{"compound": "Cs5RbIn2Bi2As2", "space_group": "C2, No. 5", "method": "r²SCAN+rVV10", "remark": "with spin-orbit coupling", "decomposition energy ΔE_d (compound minus competing phases) [meV per atom]": 31}
{"compound": "Li5Ca2Mg5C6P6", "space_group": "P3m1, No. 156", "method": "r2SCAN", "decomposition energy ΔE_d (compound minus competing phases) [meV per atom]": 35, "DOS(E_F) [per eV per atom]": 0.09}
{"compound": "Li3PbBi3ZnCl16", "space_group": "P-4, No. 81", "method": "r²SCAN+rVV10", "decomposition energy ΔE_d (compound minus competing phases) [meV per atom]": 23}
{"compound": "MgGa6Al5Nb3O24", "space_group": "Cm, No. 8", "method": "r2SCAN", "decomposition energy ΔE_d (compound minus competing phases) [meV per atom]": 44, "atomisation energy per atom [eV atom⁻¹]": 5.87}
{"compound": "BaSrOs2Ir2B4", "space_group": "P-4m2", "method": "r2SCAN", "remark": "with spin-orbit coupling", "decomposition energy ΔE_d (compound minus competing phases) [meV per atom]": 41}
{"compound": "HgZn2Sb3", "space_group": "P21/c, No. 14", "method": "r2SCAN", "decomposition energy ΔE_d (compound minus competing phases) [meV per atom]": 57}
{"compound": "SrPbNdCoTi2O9", "space_group": "P3c1, No. 158", "method": "r²SCAN+rVV10", "decomposition energy ΔE_d (compound minus competing phases) [meV per atom]": 27}
{"compound": "Mn2PtO6", "space_group": "Pnnm, No. 58", "method": "r²SCAN+U", "decomposition energy ΔE_d (compound minus competing phases) [meV per atom]": 6}
{"compound": "Na5Ca2N", "space_group": "R-3m, No. 166", "method": "r2SCAN", "decomposition energy ΔE_d (compound minus competing phases) [meV per atom]": 6}
{"compound": "ScAsS", "space_group": "P3m1, No. 156", "method": "r2SCAN", "decomposition energy ΔE_d (compound minus competing phases) [meV per atom]": 80, "DOS(E_F) [per eV per atom]": 0.22}
{"compound": "AgO", "space_group": "C2/m, No. 12", "method": "r2SCAN", "decomposition energy ΔE_d (compound minus competing phases) [meV per atom]": 23, "DOS(E_F) [per eV per atom]": 0.20}
{"compound": "Cs5SnAs2P", "space_group": "P21/c, No. 14", "method": "r²SCAN+rVV10", "decomposition energy ΔE_d (compound minus competing phases) [meV per atom]": 7}
{"compound": "Mg2Fe3GeSi2N8", "space_group": "P1, No. 1", "method": "r2SCAN", "decomposition energy ΔE_d (compound minus competing phases) [meV per atom]": 70, "DOS(E_F) [per eV per atom]": 0.36}
{"compound": "RuRhIn2", "space_group": "Fm-3m, No. 225", "method": "r²SCAN+rVV10", "decomposition energy ΔE_d (compound minus competing phases) [meV per atom]": 43, "DOS(E_F) [per eV per atom]": 0.31}
{"compound": "Pb5MnTi4O15", "space_group": "P4, No. 75", "method": "r2SCAN", "remark": "with spin-orbit coupling", "decomposition energy ΔE_d (compound minus competing phases) [meV per atom]": 33}
{"compound": "Ag3Pb2Sn3P6", "space_group": "I-43m, No. 217", "method": "r2SCAN", "remark": "with spin-orbit coupling", "decomposition energy ΔE_d (compound minus competing phases) [meV per atom]": 45}
{"compound": "RbCrTiV2O8", "space_group": "Cm", "method": "r²SCAN+U", "decomposition energy ΔE_d (compound minus competing phases) [meV per atom]": 9}
{"compound": "La2Ti4O11", "space_group": "P63, No. 173", "method": "r2SCAN", "decomposition energy ΔE_d (compound minus competing phases) [meV per atom]": 65}
{"compound": "SrCuBS4", "space_group": "I4/mcm, No. 140", "method": "r2SCAN", "decomposition energy ΔE_d (compound minus competing phases) [meV per atom]": 28}
{"compound": "CdSc8Hf3Zr4N16", "space_group": "R3m", "method": "r2SCAN", "remark": "with spin-orbit coupling", "decomposition energy ΔE_d (compound minus competing phases) [meV per atom]": 61}
{"compound": "Zr4TeO11", "space_group": "P-1, No. 2", "method": "HSE06", "decomposition energy ΔE_d (compound minus competing phases) [meV per atom]": 62}
{"compound": "Si3B4O12", "space_group": "P1", "method": "r²SCAN+rVV10", "decomposition energy ΔE_d (compound minus competing phases) [meV per atom]": 47}
{"compound": "TiTa10Nb3C7", "space_group": "P3, No. 143", "method": "r2SCAN", "decomposition energy ΔE_d (compound minus competing phases) [meV per atom]": 6}
{"compound": "HgAlSbTe", "space_group": "Pmm2", "method": "r2SCAN", "decomposition energy ΔE_d (compound minus competing phases) [meV per atom]": 68}
{"compound": "Cd2AuGaTe4", "space_group": "I-4, No. 82", "method": "r²SCAN+rVV10", "remark": "with spin-orbit coupling", "decomposition energy ΔE_d (compound minus competing phases) [meV per atom]": 42}
{"compound": "MoGeAs", "space_group": "Cm", "method": "HSE06", "decomposition energy ΔE_d (compound minus competing phases) [meV per atom]": 38}
{"compound": "Mo2Mn3Ge3", "space_group": "P63/mcm, No. 193", "method": "r2SCAN", "decomposition energy ΔE_d (compound minus competing phases) [meV per atom]": 39, "DOS(E_F) [per eV per atom]": 0.39}
{"compound": "Si11As4", "space_group": "F-43m", "method": "r2SCAN", "decomposition energy ΔE_d (compound minus competing phases) [meV per atom]": 40}
{"compound": "Mg11NiO12", "space_group": "P4/mmm, No. 123", "method": "r²SCAN+U", "decomposition energy ΔE_d (compound minus competing phases) [meV per atom]": 0}
{"compound": "LaSi2", "space_group": "P6/mmm", "method": "r2SCAN", "decomposition energy ΔE_d (compound minus competing phases) [meV per atom]": 33, "DOS(E_F) [per eV per atom]": 0.69}
{"compound": "CuZnVO4", "space_group": "R3, No. 146", "method": "r²SCAN+U", "decomposition energy ΔE_d (compound minus competing phases) [meV per atom]": 20}
{"compound": "K2InGaSn4", "space_group": "Cc, No. 9", "method": "r2SCAN", "decomposition energy ΔE_d (compound minus competing phases) [meV per atom]": -5}